Within optB88-vdW, tetragonal AgAuCr2Pd4 [I4/mmm] (remark: doubtful: it includes the strain energy of another functional's geometry) is found to have a formation energy of -0.02 eV/atom.
tetragonal AlHfIr2Sr [I-4m2] was studied in SevenNet-0 (machine-learned potential), where its formation energy equals -0.72 eV/atom.
Ca5Au2 [C2/c] was studied in DFT-r2SCAN, where its formation energy equals -0.57 eV/atom.
orthorhombic GePSbZn [I2_12_12_1] was studied in mBEEF, where its formation energy equals -0.07 eV/atom.
monoclinic ordered Mg0.4Zn0.6S0.2Se0.8 [Cm] was studied in MS1 (remark: doubtful: it includes the strain energy of another functional's geometry), where its formation energy equals -0.97 eV/atom.
Within SevenNet-l3i5 (machine-learned potential), a sheet of Nb2Mo2S3Se5 [Cm] (1 layer) (remark: doubtful: it includes the strain energy of another functional's geometry) is found to have a formation energy of -0.83 eV/atom.
Within rev-vdW-DF2, monoclinic HfS2Se4SnZr [Cm] is found to have a formation energy of -1.10 eV/atom.
hexagonal NbTe2 [P-6m2] was studied in HSE06+D3(BJ) (remark: doubtful: it includes the strain energy of another functional's geometry), where its formation energy equals -0.51 eV/atom.
Within r²SCAN-L, monoclinic K2SeSnTe [P2_1/m] is found to have a formation energy of -0.94 eV/atom.
Within r²SCAN+D3(BJ)-ATM+SOC, orthorhombic AgClCs2 [Cmcm] (remark: doubtful: it includes the strain energy of another functional's geometry) is found to have a formation energy of -1.09 eV/atom.
CsRbK2Lu4P4O2 [Amm2] was studied in DFT-HSE06, where its formation energy equals -1.59 eV/atom.
Within DFT-r2SCAN, hexagonal Al2PZr6 [P-62m] is found to have a formation energy of -0.68 eV/atom.
Within optB88-vdW, CuPt2NiAl4 [Pmmm] is found to have a formation energy of -0.69 eV/atom.
Within MS1, monoclinic ordered PtTe0.75Se1.25 [Pm] (remark: doubtful: it includes the strain energy of another functional's geometry) is found to have a formation energy of -0.33 eV/atom.
Within DFT-PBEsol, rhombohedral Mg4Pt3 [R-3m] is found to have a formation energy of -0.70 eV/atom.
trigonal AlCo4W [P-3m1] was studied in MACE-MPA-0 (machine-learned potential), where its formation energy equals -0.09 eV/atom.
Within SOGGA, monoclinic Co2Sc5 [C2/c] (remark: doubtful: it includes the strain energy of another functional's geometry) is found to have a formation energy of -0.20 eV/atom.
Within DFT-HSE06, rhombohedral Au2Ca4Ge [R-3m] (remark: doubtful: it includes the strain energy of another functional's geometry) is found to have a formation energy of -0.62 eV/atom.
Within DFT-PBEsol, hexagonal Ge2Ta [P6_222] is found to have a formation energy of -0.33 eV/atom.
Within DFT-HSE06, tetragonal Al4Au3GaLa2 [P-4m2] is found to have a formation energy of -0.80 eV/atom.
Within BLYP, tetragonal CrRh4 [I4/m] (remark: doubtful: it includes the strain energy of another functional's geometry) is found to have a formation energy of 0.03 eV/atom.
hexagonal CScTeY [P6_3mc] was studied in DFT-PBEsol, where its formation energy equals -0.92 eV/atom.